Formula  System  Theory  Net Bader charge on the adsorbate [e]  Work function change on adsorption [eV]  Highest harmonic wavenumber of the adsorbate [cm-1]
NH2NH adsorbed on Ru(10-15) precovered with 1.8 (Cp) per nm²  1.69 nm² cell  rev-vdW-DF2  -0.33  -0.42  3357